Computed values

HSE06 run on Hf3Zr2TiAu3Cu3 (Cmm2) finished: calculated band gap = 0.00 eV
HSE06 run on KInTe2 (I-4m2) finished: calculated band gap = 1.31 eV
PBEsol run on CsLaSe2 (R-3m) finished: calculated band gap = 2.05 eV
HSE06 run on CuSi (Immm), at 10 GPa finished: calculated band gap = 0.00 eV
GW (G₀W₀@r2SCAN) run on Ti2Pt2GeSi (R3m) finished: calculated band gap = 1.35 eV
PBEsol run on Ge6S3Se2Te (C2/m) finished: calculated band gap = 0.00 eV
HSE06 run on scheelite CaWO4 finished: calculated band gap = 5.59 eV
PBEsol run on Fe3CoPt2 (P4/mmm) finished: calculated band gap = 0.00 eV
HSE06 run on MgCd4Te5 (I-4) finished: calculated band gap = 1.96 eV
optB88-vdW run on HfPdCoSi2 (I-4m2) finished: calculated band gap = 0.00 eV
LAK run on Ga2Al2N3As (P3m1), +3% biaxial strain in the (0001) plane finished: calculated band gap = 0.00 eV
GW (G₀W₀@r2SCAN) run on MgZrN2 (R-3m), -1% biaxial strain in the (0001) plane finished: calculated band gap = 1.76 eV